## Ba3O10PbS2 (Cm)
PBE results
hole mass (harmonic mean over directions): 2.389 m_e
energy of mixing from Pb2SO5 and Ba2SO5 in the C2/m structure: -50.72 meV/atom

## HfMgO5Ti (C2/m)
PBEsol results
remark: doubtful
hole mass (harmonic mean over directions): 1.044 m_e

## ordered ZnGa0.5In1.5O4 (R-3m)
PBE results
remark: doubtful
hole mass (harmonic mean over directions): 1.498 m_e

## ordered CsPbBr2.75Cl0.25 (Pm)
PBEsol results
hole mass (harmonic mean over directions): 1.562 m_e
energy of mixing from CsPbBr3 and CsPbCl3 in the Pnma structure: 1.988 meV/atom

## Bi3SbSe3Te3 (Cm), isolated sheet, 2-layer stack
LDA results
hole mass (harmonic mean over directions): 0.341 m_e

## ordered Hf0.5Zr0.5PCl (Pm), isolated sheet, 1 ML
PBE+D3(BJ) results
remark: doubtful
hole mass (harmonic mean over directions): 1.494 m_e

## AsSSe2Tl3 (Cm)
PBEsol results
hole mass (harmonic mean over directions): 0.291 m_e
highest zone-centre vibration of the computed cell: 334.9 cm⁻¹
energy of mixing from Tl3AsSe3 and Tl3AsS3 in the R3m structure: 1.704 meV/atom

## 3R-MoSSe
LDA results
hole mass (harmonic mean over directions): 0.740 m_e

## ordered K0.5Rb0.5YCdAs2 (Cm)
PBEsol results
hole mass (harmonic mean over directions): 0.377 m_e
energy of mixing from RbYCdAs2 and KYCdAs2 in the Cmc21 structure: 0.547 meV/atom

## ordered Cd0.4Hg0.2Zn0.4Se0.8S0.2 (Cm)
PBE results
hole mass (harmonic mean over directions): 0.113 m_e
energy of mixing from Cd2HgZn2S5 and Cd2HgZn2Se5 in the Cm structure: 2.632 meV/atom

## AlO6PbScSn (R3)
r2SCAN results
hole mass (harmonic mean over directions): 1.879 m_e
energy of mixing from PbAl2SnO6 and PbSc2SnO6 in the R3 structure: -11.69 meV/atom

## Zn6TeS2Se3 (C2)
PBE+D3 results
hole mass (harmonic mean over directions): 0.270 m_e
energy of mixing from Zn2SSe and Zn2TeSe in the P-4m2 structure: 4.397 meV/atom

## InN3ScY (I4mm)
PBEsol results
hole mass (harmonic mean over directions): 0.375 m_e
shear modulus (Hill average): 110.8 GPa
Young's modulus (Hill average): 275.3 GPa
elastic constant C11: 345.6 GPa
elastic constant C12: 75.67 GPa

## Be2CdZnTe3Se (Cm)
revPBE+D3 results
hole mass (harmonic mean over directions): 0.279 m_e
energy of mixing from Be2CdZnTe4 and Be2CdZnSe4 in the Cm structure: -7.663 meV/atom

## Ge2Hf3O16Si2Sn (P1)
PBEsol results
remark: doubtful
hole mass (harmonic mean over directions): 3.073 m_e

## O6SnSr2Ti (Fm-3m)
mBJ results
remark: doubtful
hole mass (harmonic mean over directions): 1.380 m_e